Computed values

crystal, space group, case, functional, remark, surface energy per unit area [J/m2]
PdNiGe2, Pmn21, "(100) surface, 3.5 Å film", PBE, doubtful: it includes the strain energy of another functional's geometry, 0.97
Li3As(111) surface, No. 221, 6.8 Å slab, MACE-MPA-0 (machine-learned potential), -, 0.45